With r2SCAN, we obtain for Lu5Y3O12 (I212121, No. 24) a highest infrared-active longitudinal optical mode frequency of 621 cm-1.